First-principles data

| Compound | Space group | Case | Functional | Remark | Result |
|---|---|---|---|---|---|
| aqueous cleavage of the Si-N bond of Si(OSiH3)2(NH2)-NHSiH3 (a cluster model of silicon oxynitride) by HO2⁻ (keeping its O-O bond) | - | plus 3 explicit H2O, etchant conc. 1 M, proceeding associatively | PBE0-D3(BJ)/SMD//B3LYP-D4 | this method missed its lab check; the change with temperature is unreliable; probably overstates the barrier, as another protonated group would leave first; ωB97M-V's Si-N barriers are far below those from measured etch rates | per-bond log10 TST rate (rate in s⁻¹) for 1 M etchant at T = 80 °C 4.8 |
| amorphous indium gallium zinc oxide with an atomic ratio of In:Ga:Zn = 1:3:6 | - | O atom (bonded to 4 Zn; 3.98 Å from the defect) at an O vacancy holding one H (charge +1; as H on metal; the missing O was bonded to 1 Ga and 2 Zn; nearest metals Zn at 1.8 Å, Ga at 1.8 Å, Ga at 2.8 Å, Zn at 2.9 Å and Zn at 3.4 Å) | r²SCAN | such values missed their lab check; a learned potential made the glass | electric quadrupole coupling constant C_Q of the O-17 nucleus 2.83 MHz; EFG asymmetry parameter η 0.79 |
| V_Ga-H complex near the interface of Si₃N₄ on polar Al₀.₂₅Ga₀.₇₅N faces | - | 3.2 Å from interface 1 on the Al₀.₂₅Ga₀.₇₅N side, metal-face Al₀.₂₅Ga₀.₇₅N(0001) in contact with Si₃N₄ | HSE | one site in one model; a broken-symmetry spin state; not checked against measurements | binding energy with respect to atomic H (positive = exothermic binding), q = +1 → +1 4.81 eV |
| interstitial N atom beneath the Ru(101̄1) surface | - | 1.5 N nm⁻², minimum-energy site for 2.15 Å ≤ depth ≤ 4.3 Å | rev-vdW-DF2 | this method missed its lab check on pure metals | ΔE_abs for NH₃(g) → N(abs) + 3/2 H₂(g) (negative if exothermic) 2.39 eV; energy difference ΔE with respect to N at the surface adsorption site 2.73 eV |
| CdTe:Br (F-43m, N_Br = 2.3×10²⁰ cm⁻³, 1.56% of Te sites) | - | periodic dopant array, charge state q = 0, cell fixed to the undoped r2SCAN+rVV10 lattice, no SOC | LAK on r2SCAN geometries | the same calculation in HSE06 missed its lab check | Burstein–Moss shift of the undoped host at the same electron concentration in the rigid-band approximation 0.819 eV; m*_opt (undoped host, rigid bands, same electron concentration) 0.276 mₑ; unscreened plasma frequency ħω_p (rigid-band model of the undoped host, same electron density) 1.06 eV |
| amorphous indium gallium zinc oxide with an atomic ratio of In:Ga:Zn = 5:1:3 | - | Zn atom (bonded to 5 O; 3.07 Å from the defect) at interstitial H (charge +1; as a hydroxyl; nearest metals Zn at 2.4 Å, Zn at 2.5 Å, Zn at 2.5 Å, In at 2.6 Å and In at 2.7 Å) | HSE06 on r2SCAN geometries | such values missed their lab check; a learned potential made the glass; the structure isn't a minimum in HSE06; includes a lasting rearrangement of the glass | ⁶⁷Zn C_Q 14.1 MHz |
| rhodium silicide | Pnma | interstitial He (Heᵢ) diffusion, via kick-out of Si by He, along the fastest diffusion direction, [010] | PBEsol + harmonic transition-state theory on rescaled r2SCAN geometries and vibrations | not checked against measurements | log₁₀[D(100 °C)/(m² s⁻¹)] -19.5; log₁₀[D(400 °C)/(m² s⁻¹)] -13.5; log₁₀[D(800 °C)/(m² s⁻¹)] -10.6; Arrhenius activation energy Ea of diffusion at 400 °C 1.01 eV; log10 of the diffusion pre-exponential factor D0 (m²/s) at 400 °C -5.9 |
| hydroxylated (101) face of α-cristobalite SiO₂ with 4.9 OH nm⁻² present as single silanols | - | band of the antisymmetric deformation of CH3 bonded to two Al (2 modes per cell) at the reacting site after the step O-SiMe3* + Al2Me6 → O-Al2Me5* + SiMe4 (earlier: SiMe3(NMe2) binds at O-H and loses NMe2 as HNMe2), computational cell 1.6 nm² in area | r2SCAN+rVV10 | not checked against measurements; the product may have lower forms | IR intensity per cell with the field normal to the surface 0.3 km/mol |